Simulation summary

cubic IrMn3 in Pm-3m, cubic by DFT (PBEsol) => near-Fermi-level density of states (DOS, window half-width ≈ 0.4 eV) 1.393 states/eV per atom, electron spin polarization in an energy window around EF 4.85 %, highest spin moment of any atom 0.413 μ_B [measured: ordered moment = 2.6 μB (L12 (AuCu3 type), for Mn)]
monoclinic BaScTe3 (110) in C2/m, monoclinic, t_film = 11.0 Å by HSE06 hybrid DFT => conduction band minimum below the vacuum level 2.62 eV
orthorhombic CuO4RhZn in Imma, orthorhombic, Zn_Rh (q = 0) center, 28-atom simulation cell, with respect to the elemental phases by MACE-MPA-0 (machine-learned potential) => ΔEf -0.31 eV
hexagonal MoSe3TeW in P-6m2, hexagonal, As_Se center (site 2 of 3), on 1 of 18 sublattice sites by r2SCAN+rVV10 (remark: doubtful) => total spin moment ms of the cell 0.221 μ_B, highest spin moment of any atom 0.038 μ_B
Zr2Mo3Si4 in P21/c, (010) surface, 13.4 Å film by r2SCAN meta-GGA => average nearest-neighbor distance ⟨dNN⟩ 2.530 Å, film thickness measured between the outermost atomic centers 12.08 Å, shortest interatomic distance 2.378 Å
orthorhombic CuIrZr in Cmcm, orthorhombic by MACE-MPA-0 (machine-learned potential) => bulk modulus K 164 GPa
trigonal CaI6Mn2 in P-31m, trigonal, S_I center, on 1 of 18 sublattice sites by HSE06 hybrid DFT => calculated largest energy gap near the Fermi level 2.674 eV, total spin moment ms of the cell 29 μ_B, highest spin moment of any atom 4.550 μ_B
Se6VZr2, neutral antisite vanadium on the Zr sublattice in a sheet, 36-atom simulation cell, with respect to the elemental phases by MACE-MPA-0 (machine-learned potential) => ΔEf 2.10 eV
tetragonal GeSi2 in I4_1/amd, tetragonal by GFN1-xTB (tight binding) => calculated energy gap between occupied and unoccupied states 0.168 eV
tetragonal AuBa2F2Te2 in P-4m2, tetragonal, Sb_Te center, on 1 of 8 sublattice sites by DFT (PBEsol) => ΔE_sub 0.91 eV
hexagonal NZnZr2 in P6_3/mmc, hexagonal, B_N center, with 12.5% boron by optPBE-vdW => near-Fermi-level density of states (DOS, window half-width ≈ 0.4 eV) 0.620 states/eV per atom
trigonal BeHg2Te3 in P3m1, trigonal, Bi_Te center (site 4 of 6), on 1 of 24 sublattice sites by HSEsol => calculated energy gap between occupied and unoccupied states 0.000 eV